Simulation summary

* monoclinic HfO2 (P21/c), Ca on Hf's site next to Ti on Hf's site, charge -1, spin 1/2, about C1 symmetry, nucleus: O with 3 Hf at 2.15 to 2.18 Å and 1 O at 2.16 Å, with the most spin: r2SCAN on HSE06 geometries (remark: this charge is never the stable one; in a test radical the isotropic part was over 25% off the all-electron value) isotropic ¹⁷O hyperfine coupling a -97.9 MHz, axial ¹⁷O hyperfine coupling b (A∥ = a + 2b) -87.7 MHz